{"formula": "Ba2HfPbO6", "sg": "P4/mmm", "xc": "DFT-PBE", "remark": "doubtful: it includes the strain energy of another functional's geometry", "formation energy [eV/atom]": -2.47}
{"formula": "W2MoSnS8", "sg": "P-6m2, no. 187", "xc": "PBE+D3(BJ)", "formation energy [eV/atom]": -0.70}